{"formula": "Co5Al4Si", "sg": "P4/mmm", "xc": "r2SCAN meta-GGA", "heat of formation [eV per atom]": -0.5}
{"formula": "Li5S8Ti3", "sg": "R-3m, No. 166", "xc": "r2SCAN meta-GGA", "heat of formation [eV per atom]": -1.6}